First-principles data

I4/mmm Ca₄As₂O (001) with a P4/nmm BiOI (001) overlayer; r2SCAN+rVV10; work of separation: 0.349 J/m²; shortest distance across: 3.39 Å; interface dipole: 0.977 eV
Pnnm OsP2(010) on I-42d CuGaSe2(103), fit 2; r2SCAN+rVV10; work of separation: 1.17 J/m²; shortest distance across: 2.15 Å; interface dipole: -0.109 eV
I4₁/a SrZnF₄ (001) with a Pnma Ru₄Si₃ (010) overlayer; r2SCAN+rVV10; shortest distance across: 2.27 Å; interface dipole: 0.663 eV
barium antimonate [P3̄1m]; DFT (r2SCAN); net magnetic moment: 0.0 μB per atom
amorphous Hf0.8Ho0.2O1.9 on GaN; DFT (r2SCAN) (remark: a learned potential made the glass); insulator density: 9.11 g/cm³; insulator's optical permittivity: 4.13
Fm3̄m RbBr (100) on I4/mmm Ba₂HfS₄ (001); r2SCAN+rVV10 with HSE06 band edges; valence offset (film less substrate): -2.31 eV; conduction offset (film less substrate): 1.42 eV
bilayer VOF₃; r2SCAN+rVV10 (remark: this method failed a lab check: normal stiffness); normal stiffness: 57.2 GPa/nm
Pnma BaI₂ (101) with a Fm3̄m PbS (110) overlayer; r2SCAN+rVV10; work of separation: 0.458 J/m²; shortest distance across: 3.04 Å; interface dipole: -0.421 eV